First-principles data

formula  symmetry  system  method  V/N [Å³ per atom]
LuCs₃Cl₃Br₃  R3m, #160  at 1 GPa  PBEsol  38.5